Simulation summary

transition-state theory on optB88-vdW//r2SCAN+rVV10 (no better than guessing on published processes) run on bare Ru(0001) versus methylated amorphous SiO2 (a model of SiOCH), with 2.8 Si-CH3 and 1.4 OH per nm², initial uptake of (1,3-cyclohexadiene)(p-cymene)ruthenium with no inhibitor, precursor at 10 Pa (remark: r2SCAN+rVV10 missed its lab check on sticking probabilities; first steps on ideal surfaces, not a film's selectivity; one patch of a glass that a learned potential made; the limits are for a further step that takes 1 s or no time; the slab may have a lower form; this approach missed its lab check on selectivity; uptake on Ru(0001) may be too high; uptake on SiOCH may be too low) finished: lower bound on the base-10 logarithm of the uptake rate on Ru(0001) relative to SiOCH at 150 °C = 5.0, lower bound on the base-10 logarithm of the uptake rate on Ru(0001) relative to SiOCH at 250 °C = 5.4, lower bound on the base-10 logarithm of the uptake rate on Ru(0001) relative to SiOCH at 350 °C = 5.7, upper bound on log10 of the uptake-rate ratio, Ru(0001) to SiOCH, at 150 °C = 10.7, upper bound on log10 of the uptake-rate ratio, Ru(0001) to SiOCH, at 250 °C = 12.5, upper bound on log10 of the uptake-rate ratio, Ru(0001) to SiOCH, at 350 °C = 13.7